Simulation summary

r²SCAN gives TaNbBeB [Amm2] a permittivity at 633 nm (ε1) of 5.9 and a permittivity at 633 nm (ε2) of 20.

r²SCAN+rVV10 gives FrYMnSe₃ [Cmcm] a largest spin moment within a sphere of 4.14 μB.

r²SCAN predicts that Tb₂CoGa₈ [P4/mmm] has an elastic constant (C11) of 171 GPa, an elastic constant (C12) of 42.9 GPa, an elastic constant (C13) of 45.9 GPa, an elastic constant (C33) of 169 GPa, an elastic constant (C44) of 51.5 GPa and an elastic constant (C66) of 51.3 GPa.

r²SCAN+U predicts that Cu₃NiO₆ [Cmmm] has a nearest neighbours (Cu–O) of 1.80 Å and a nearest neighbours (Ni–O) of 1.94 Å.